Within DFT-r2SCAN, Sc$_6$Ni$_{13}$Pt$_3$Si$_7$ (#160) is found to have a mean atomic volume of 13.3 Å³ per atom.

Within DFT-r2SCAN, Si$_{15}$O$_8$N$_{14}$ (#36) is found to have a mean atomic volume of 12.1 Å³ per atom.